First-principles data

Au2SrZr (P4/mmm) by AM05 → wavenumber of the lowest-lying optical phonon at the Brillouin zone centre (negative if imaginary) 64.40 cm-1